DFT results

crystal  space group  method  theoretical energy gap [eV]
Ni9GaGe2  No. 164  DFT-r2SCAN  0.00